Simulation summary

r2SCAN+rVV10 gives Fr₂PoBr₄Cl₂ [I4/mmm, tetragonal] an energy above hull (E_hull) of 4 meV/atom, a mass density of 5.36 g/cm3 and a heat of formation with spin-orbit effects included of -1.371 eV per atom. DFT-r2SCAN predicts that Ca₅Pd₆Sn [Immm, orthorhombic] has a free-carrier plasma frequency of 3.70 eV, an rms Fermi velocity ⟨v_F²⟩^(1/2) of 5.42 ×10⁵ m/s, a resistivity–mean free path product (ρλ) of 21.3 ×10⁻¹⁶ Ω m², an ω_p,min of 3.26 eV, a maximum plasma frequency of 3.97 eV and a resistivity–mean free path product along the best axis of 18.3 ×10⁻¹⁶ Ω m². r2SCAN+rVV10 predicts that La3BSe6 [Cmc21] has an electron m* (∥ a) of 0.56 m0, an electron m* (∥ c) of 2.0 m0 and an electron effective mass along the b axis of 2.0 m0. DFT-r2SCAN predicts that Sc₅RhIr₄ [P4/mmm, tetragonal] has a number of 3d electrons per scandium atom in filled states of 1.9, a DOS-weighted average of E − E_F over occupied Sc 3d states of -3.07 eV, a number of 4d electrons per rhodium atom in filled states of 8.4, a DOS-weighted average of E − E_F over occupied Rh 4d states of -2.99 eV, a number of 5d electrons per iridium atom in filled states of 8.1 and a DOS-weighted average of E − E_F over occupied Ir 5d states of -3.24 eV. r2SCAN+rVV10 gives C₁₄H₁₄O₃S [P1̄, triclinic] a mean atoms-in-molecules (AIM) charge on C of 0.03 e, a mean atoms-in-molecules (AIM) charge on H of 0.07 e, a mean atoms-in-molecules (AIM) charge on O of -1.32 e and a mean atoms-in-molecules (AIM) charge on S of 2.56 e. DFT-r2SCAN predicts that ScInSn [Cmcm, orthorhombic] has a density of states at the Fermi level of 0.52 per eV per atom. DFT-r2SCAN gives ZrTiNi₂ [R3̄m, rhombohedral] a number of 4d electrons per zirconium atom in filled states of 3.2, a DOS-weighted average of E − E_F over occupied Zr 4d states of -2.38 eV, a number of 3d electrons per titanium atom in filled states of 2.9, a DOS-weighted average of E − E_F over occupied Ti 3d states of -2.18 eV, a number of 3d electrons per nickel atom in filled states of 8.8 and a DOS-weighted average of E − E_F over occupied Ni 3d states of -2.51 eV. r2SCAN+rVV10 predicts that TlDyIn2Cl6 [R3] has a m_e* in the ab plane of 1.7 m0 and an electron m* (∥ c) of 0.67 m0.